Calculated properties

r2SCAN run on AgCs3Te (space group No. 176), uniaxial strain ∥ [0001]: -0.5% (remark: doubtful) finished: D(E) averaged from about 0.2 eV below to about 0.2 eV above EF = 0.337 states/eV per atom
LAK run on D03-ordered AlFe3, +3.6% (111) biaxial strain finished: D(E) averaged from about 0.2 eV below to about 0.2 eV above EF = 0.683 states/eV per atom, ⟨vF⟩ = 3.669 10⁵ m/s, degree of spin polarisation around EF = -56.63 %, largest local magnetic moment (spin contribution) = 2.945 μB, ΔE vs. the undeformed cell = 26.13 meV per atom, mean biaxial stress (tension positive) = 9.345 GPa [expt.: unstrained AlFe3 (D03, Fm-3m): ordered moment 2.14 μB (for Fe, the other Fe site, not Fe1)]
HSEsol run on GaPt2CaSr (space group No. 44), -0.5% (010) biaxial strain finished: D(E) averaged from about 0.2 eV below to about 0.2 eV above EF = 0.278 states/eV per atom, ΔE vs. the undeformed cell = 0.539 meV per atom, mean biaxial stress (tension positive) = -0.778 GPa
PBEsol run on AgIr2Cu (space group P4/mmm), on the lattice of RuIr2Cu finished: D(E) averaged from about 0.2 eV below to about 0.2 eV above EF = 1.486 states/eV per atom, ⟨vF⟩ = 3.154 10⁵ m/s, unscreened plasma energy averaged over polarisation directions = 6.983 eV, basal-plane Drude plasma energy ħω_p = 7.532 eV, bare c-axis plasma frequency ωp,c = 5.728 eV, (ρλ)_avg over directions = 4.793 10⁻¹⁶ Ω m²